{"formula": "ordered In0.5Ga1.5Te5", "sg": "Cm, No. 8", "xc": "BEEF-vdW", "remark": "doubtful: it includes the strain energy of another functional's geometry", "ΔH_mix relative to Ga2Te5 (Cmc21) and In2Te5 (Cmc21) [meV atom⁻¹]": 3.929}